Computed values

hybrid DFT (HSE06) predicts that the (110) surface of Cs5AuBr4 (I4/mmm) (14.4 Å film) has a computed minimum direct band gap of 3.518 eV.

hybrid DFT (HSE06) gives a (11-20)-oriented surface of GaSiO3 (P-31m) (4.7 Å thin film) (remark: doubtful: the cells may differ in a second way, such as a distortion that only some of them made, so their differences needn't come from the stated change) a computed minimum direct band gap of 4.813 eV.

hybrid DFT (HSE06) predicts that a sheet of SnGeTe2 (R3m) (1 layer) has a computed minimum direct band gap of 1.480 eV.

PBEsol+D3 predicts that a sheet of InGa2Te3 (Cm) (2-layer) has a computed minimum direct band gap of 1.300 eV.

r2SCAN+D3(BJ) predicts that AsSeCl (C2/m) has a computed minimum direct band gap of 1.368 eV.

hybrid DFT (HSE06) predicts that a (010)-oriented surface of HgIn2PbCl4 (C2/m) (6.5 Å thin film) has a computed minimum direct band gap of 2.599 eV.

HISS+SOC predicts that AlSiTe (R-3m) has a computed minimum direct band gap of 2.218 eV and a hole effective mass (harmonic mean over directions) of 0.319 m_0.

hybrid DFT (HSE06) gives the (010) surface of BaPbHgO2Br2 (Cm) (4.1 Å film) a computed minimum direct band gap of 4.304 eV.

N12-SX gives a (100)-oriented surface of arsenopyrite-type FeAsTe (11.2 Å thin film) a computed minimum direct band gap of 1.655 eV.

N12-SX predicts that the (100) surface of FrCdP (P4/nmm) (9.0 Å film) has a computed minimum direct band gap of 0.868 eV.

HISS gives a (100)-oriented surface of Rb2PdH4 (P42/mnm) (14.5 Å thin film) a computed minimum direct band gap of 4.559 eV.

hybrid DFT (HSE06) predicts that a (11-20) film of barium fluorotitanate (t ≈ 7 Å, outermost F atoms replaced with Cl) has a computed minimum direct band gap of 4.189 eV.

hybrid DFT (HSE06) predicts that a (11-20)-oriented surface of InAl4As4Sb (R3m) (6.2 Å thin film) has a computed minimum direct band gap of 0.818 eV.

sX-LDA gives a (110)-oriented surface of CaBiO2Cl (P21/m) (10.2 Å thin film) a computed minimum direct band gap of 3.982 eV.

HISS gives a (100) film of AgBS2 (slab thickness of about 13 Å, indexed in the ordered cell, S atoms nearest the surface replaced with Te) a computed minimum direct band gap of 2.188 eV.

hybrid DFT (HSE06) gives a (101)-oriented surface of K2OsO2Cl4 (I4/mmm) (21.7 Å thin film) a computed minimum direct band gap of 3.346 eV.

HISS gives a (11-20)-oriented surface of Y2PdAs2 (P63mc) (6.4 Å thin film) a computed minimum direct band gap of 0.545 eV.

hybrid DFT (HSE06) predicts that a (010)-oriented surface of MgBe2Te3 (Cc) (18.9 Å thin film) has a computed minimum direct band gap of 2.884 eV.

DFT (PBEsol) gives a (11-20)-oriented surface of Sc6TeO12 (R-3) (9.2 Å thin film) a computed minimum direct band gap of 3.217 eV.

PBEsol+D3(BJ) gives Zn5SSe3Te (R3m) a computed minimum direct band gap of 0.405 eV.

hybrid DFT (HSE06) gives a (100)-oriented surface of InAl4PSb4 (I-4) (9.6 Å thin film) a computed minimum direct band gap of 1.079 eV.

DFT (PBEsol) predicts that the (010) surface of In3AlN2As2 (Cm) (7.3 Å film) has a computed minimum direct band gap of 0.258 eV.

Experiment gives Sb2Se3 (Pnma) a smallest direct gap of 1.17 eV (orthorhombic, 298 K). rev-vdW-DF2 gives orthorhombic diantimony triselenide a computed minimum direct band gap of 0.791 eV.

In experiments on bulk AgCl (Fm-3m), the smallest direct gap is 5.15 eV. PBE0@PBE gives a (001)-oriented surface of rock-salt silver monochloride (13.6 Å thin film) a computed minimum direct band gap of 4.652 eV.